Computed values

r2SCAN meta-GGA run on GdNiAl2 (#63) finished: calculated band-gap energy = 0.00 eV
r2SCAN meta-GGA run on SrZn4 (#63), no spin finished: formation enthalpy = -0.24 eV per atom